Compound	Symmetry	Theory	Remark	Result
tetragonal yttrium iridium chloride Y7Ir6Cl2	#139	r²SCAN+rVV10	-	V/N 20 Å³ per atom
TlGe3AsSe5	P1	r²SCAN+rVV10	-	min. optical phonon freq. 24 cm⁻¹; highest Γ-point phonon frequency including LO–TO splitting 295 cm⁻¹; frequency of Tl vibrating in phase with its periodic images 32 cm⁻¹
ZnCl2	I-42d	r²SCAN+rVV10	-	theoretical smallest direct band-gap energy Eg,dir 4.60 eV
cubic yttrium palladium silver antimonide Y3Pd4Ag4Sb4	#215	a learned potential, quasi-harmonic to first order, on a structure that the potential relaxed and DFT didn't	-	αL (directional avg., 300 K, ML potential) 13.3 ppm/K; mean αL (ML potential, 300–1000 K) 13.6 ppm/K; average Grüneisen parameter at 300 K from a machine-learning potential 2.01; constant-volume temperature derivative of pressure at 300 K from a machine-learned force field 4.01 MPa/K; linear thermal expansion coefficient along the a axis at 300 K from a machine-learning potential 13.3 ppm/K; linear thermal expansion coefficient along the b axis at 300 K from a machine-learned potential 13.3 ppm/K
tetragonal Sc2OsAg2 intermetallic	#139	PBEsol	-	enthalpy of formation -0.4 eV atom⁻¹
rhombohedral KIn(CO3)2	#148	r2SCAN	-	crystal density 3.45 g/cm³; ΔE vs. competing phases -93 meV/atom; cohesive energy Ec 5.30 eV atom⁻¹
tetragonal Sr2Au intermetallic	#139	r2SCAN	-	r2SCAN resistivity of a square wire of width 8 nm at 300 K 26.1 μΩ·cm
LiSr2PdH5	Pmmm	r2SCAN	-	V/N 12 Å³ per atom
rhombohedral Li6SrRh intermetallic	#166	r2SCAN	-	enthalpy of formation 0.0 eV atom⁻¹
orthorhombic MgCdGeSe4	#62	r2SCAN	without LO-TO splitting	top zone-centre optical mode 302 cm⁻¹
trigonal AsNTeO7	#143	r²SCAN+D4	-	crystal density 4.03 g/cm³
InTa2Se4	Imm2	r2SCAN	-	V/N 25 Å³ per atom
Ti2NbGa	Cmcm	r2SCAN	-	magnetic moment 0.0 μB per atom
tetragonal Ba(N3)I	#139	r2SCAN	-	V/N 24 Å³ per atom
trigonal lithium magnesium oxide Li2MgO2	#164	r²SCAN, of the electrons alone, at long wavelengths	-	index of refraction 1.696; n_max − n_min 0.010
orthorhombic gold bismuth phosphide Au2BiP2	#63	r2SCAN	-	magnetic moment 0.0 μB per atom
Cd2SbP2I	C2/c	r²SCAN+rVV10	-	magnetic moment 0.0 μB per atom
tetragonal Mg2PdPt4Zn3 intermetallic	#99	r2SCAN	-	enthalpy of formation -0.7 eV atom⁻¹
orthorhombic CsRbAu2Cd intermetallic	#44	PBE	-	magnetic moment 0.0 μB per atom
triclinic mercury molybdenum oxide Hg2Mo2O7	#2	HSE06	-	theoretical smallest direct band-gap energy Eg,dir 3.39 eV
cubic PdZn2Al intermetallic	#216	PBEsol	-	enthalpy of formation -0.3 eV atom⁻¹
trigonal Zr2PTe2	#164	r²SCAN+rVV10	-	crystal density 6.09 g/cm³; cohesive energy Ec 5.39 eV atom⁻¹; electronic DOS g(EF) 0.326 per eV per atom
orthorhombic BaCN2 (barium cyanamide)	#62	HSE06	-	theoretical band-gap energy 4.5 eV
orthorhombic Ta2NbN3Cl2	#71	PET-MAD, harmonic, on a structure that the potential relaxed and DFT didn't	-	MLIP-predicted lowest ω_opt(Γ) (< 0 if imaginary) 83 cm⁻¹; highest zone-centre mode wavenumber from an ML force field neglecting LO/TO splitting 661 cm⁻¹; lowest cell-doubling zone-boundary phonon frequency (MLIP, imaginary modes shown as negative) -149 cm⁻¹; wavenumber of the largest imaginary mode from a machine-learned force field (written as negative, 0 if absent) -149 cm⁻¹; MLIP maximum phonon frequency 733 cm⁻¹
Cs2ZnO2	I4/mmm	r2SCAN	-	enthalpy of formation -1.4 eV atom⁻¹
RaPb2F6	P-3m1	HSE06	-	electronic contribution to the dielectric constant 2.72; min. optical phonon freq. -17 cm⁻¹; frequency of the highest phonon mode 333 cm⁻¹
orthorhombic lithium strontium copper phosphide LiSr2CuP2	#59	HSE06	-	theoretical band-gap energy 1.4 eV
monoclinic rubidium magnesium titanium oxide Rb2MgTiO4	#9	r2SCAN	-	magnetic moment 0.0 μB per atom
tetragonal tantalum nickel hydride Ta2NiH2	#82	r2SCAN	-	V/N 10 Å³ per atom
orthorhombic TeO2 (tellurium dioxide)	#60	r2SCAN	-	magnetic moment 0.0 μB per atom
NaN3	Immm	HSE06	without LO-TO splitting	top zone-centre optical mode 2161 cm⁻¹
Na3Cu3P2	R-3m	PBEsol	-	theoretical band-gap energy 0.3 eV